Within r2SCAN+rVV10, the band of the bend of NH bonded to two Si (mixed with the antisymmetric Si-N stretch of NH bonded to two Si; the 2nd highest in wavenumber of 3 such; one mode per cell) at the reacting site before the step N-HfCl3* + NH3 → N-HfCl2(NH2)* + HCl (earlier: HfCl4 binds at N-H and loses Cl as HCl) on β-Si₃N₄(0001) with NH₂ and NH coverages of 6.0 and 6.0 nm⁻² (simulation cell of 1.5 nm²) (remark: not checked against measurements) is found to have an infrared intensity (per cell, field normal to the surface) of 4.5 km/mol. The band of the O-H stretch of hydrogen-bonded OH bonded to Si (one mode per cell) at the reacting site after the step Ta-O-H* + HfCl4 → Ta-O-HfCl3* + HCl (earlier: TaCl5 binds at O-H and loses Cl as HCl, then H2O replaces the grafted group's Cl with OH, releasing HCl (four times)) on α-cristobalite SiO2(101) with 4.9 single silanols per nm² (1.6 nm² cell) was studied in r2SCAN+rVV10 (remark: not checked against measurements; the product may have lower forms), where its infrared intensity (per cell, field normal to the surface) equals 200 km/mol. The band of the Si-H stretch of SiH bonded to three Si (2 modes per cell) at the reacting site before the step SiH2CH3* → SiH* + CH4(g) (at two bonded surface atoms (Si-SiH2CH3 and Si-H)) on otherwise H-covered Si(110) (1.3 nm² cell) was studied in DFT-PBEsol (remark: not checked against measurements), where its infrared intensity (per cell, field normal to the surface) equals 10 km/mol. The band of the symmetric Al-C stretch of CH3 bonded to Al (mixed with the rock of CH3 bonded to Al; one mode per cell) at the reacting site after the step O-H* + AlMe3 → O-AlMe2* + CH4 on InGaZnO₄ (amorphous, surface OH: 6.9 nm⁻²) (simulation cell of 1.2 nm²) was studied in rev-vdW-DF2 (remark: not checked against measurements; one small patch, and a learned potential made the glass; the product may have lower forms), where its infrared intensity (per cell, field normal to the surface) equals 1.2 km/mol. Within rev-vdW-DF2, the band of the Si-O stretch of O bonded to Hf and Si (one mode per cell) at the reacting site after the step O-H* + Si2Cl6 → O-Si(SiCl3)Cl2* + HCl (SiCl3 = trichlorosilyl) on hydroxylated m-HfO₂(1̄11) surface (OH coverage: 2.3 nm⁻² terminal, 2.3 nm⁻² bridging) (simulation cell of 1.3 nm²) (remark: not checked against measurements; the product may have lower forms) is found to have an infrared intensity (per cell, field normal to the surface) of 82 km/mol. The band of the skeletal bend at CH bonded to two C and Ru (mixed with the skeletal bend at Ru bonded to two C and 9 Ru; bend of CH bonded to two C and Ru; the higher in wavenumber of 2 such; one mode per cell) at the reacting site before the step C5H5* → C5H4* + H* (earlier: Cp is adsorbed alone) on uncovered (0001) face of ruthenium (simulation cell of 1.0 nm²) was studied in rev-vdW-DF2 (remark: not checked against measurements), where its infrared intensity (per cell, field normal to the surface) equals 0.0 km/mol. The band of the antisymmetric Mo-N stretch of NH bonded to two Mo and N (mixed with the skeletal bend at NH bonded to two Mo and N; one mode per cell) at the reacting site after the step N2H4 → NHNH2* + H* (N2H4 dissociates at a bond to H) on Mo(110), with half a layer of O in threefold hollows (2×1) (1.1 nm² cell) was studied in r2SCAN+rVV10 (remark: not checked against measurements; the product may have lower forms), where its infrared intensity (per cell, field normal to the surface) equals 0.0 km/mol. Within DFT-PBEsol, the band of the antisymmetric Mo-C stretch of C bonded to Mo and O (mixed with the skeletal bend at C bonded to Mo and O; 2 modes per cell) at the reacting site after the step Mo(CO)6 → Mo(CO)5* + CO* on bare W(110) (1.1 nm² cell) (remark: not checked against measurements; the product may have lower forms) is found to have an infrared intensity (per cell, field normal to the surface) of 0.3 km/mol.